Within PBEsol, Ca replacing Mg in Rh2Mg2Sr in I4/mmm (Ca doping level: 5.56%) is found to have a mean density of states in a window of roughly ±0.4 eV centred on EF of 0.552 states/eV per atom.